DFT-r2SCAN gives rhombohedral Yb₃Ga₂As₂S₂ (R-3m) a compression modulus of 65 GPa. DFT-r2SCAN gives GdAg8Ga7O8S8 (P1) a cell volume per atom of 18.4 Å³ per atom. r2SCAN+rVV10 predicts that monoclinic Cs₂HgSnS₄ (P2/c) has a D_calc of 4.47 g cm⁻³, a decomposition energy ΔE_d (compound minus competing phases) of 37 meV per atom and a cohesive energy E_c of 3.15 eV atom⁻¹. DFT-r2SCAN predicts that cubic AgMgAsS₃ (P2₁3) has a D_calc of 3.77 g cm⁻³, a decomposition energy ΔE_d (compound minus competing phases) of 59 meV per atom and a cohesive energy E_c of 3.34 eV atom⁻¹. DFT-PBEsol gives Ti2Mo2SiB6 (Cmmm) a cell volume per atom of 9.3 Å³ per atom. DFT-r2SCAN predicts that an orthorhombic CaTa₂O₆(101) slab has a γ_surf of 1.11 J m-2. DFT-r2SCAN gives the (110) surface of Ti2Os (I4/mmm) a work function φ of 4.38 eV. DFT-r2SCAN gives La2AlRuO6 (P21/c) a G-modulus of 78 GPa and an elastic modulus (E) of 205 GPa.